DFT results

1. C5H5 adsorbate layer on CoSi(100) terminated by both Co and Si, periodic surface cell of 1.56 square nanometres: rev-vdW-DF2 WF at 2.6 per nm² 4.29 eV, mean Bader charge per adsorbate at 2.6 per nm² -0.63 e, WF at 3.8 per nm² 4.37 eV, mean Bader charge per adsorbate at 3.8 per nm² -0.55 e, WF at 4.5 per nm² 4.34 eV, mean Bader charge per adsorbate at 4.5 per nm² -0.55 e
2. a 4-atom Au cluster on Si(111), with one CH3 on each top Si atom, lowest form found, unreacted with the surface: r²SCAN+rVV10 (remark: this method missed its lab check; may include a change of the surface itself) cluster binding energy per atom vs. separated adatoms on the surface (positive = bound) 1.57 eV, E_detach (one atom to an isolated adatom) 2.56 eV, formation energy per atom relative to the bulk metal 1.82 eV, Eb/n relative to isolated gas-phase atoms (positive = bound) 2.00 eV, energy to split into supported clusters of 2 and 2 atoms 1.37 eV